| formula | symmetry | case | method | remark | D(E) averaged from about 0.4 eV below to about 0.4 eV above EF [states/eV per atom] |
|---|---|---|---|---|---|
| Li₄MnCo₃O₈ | R3̄m, no. 166 | -1% biaxial strain in the (0001) plane | PBE | doubtful | 0.267 |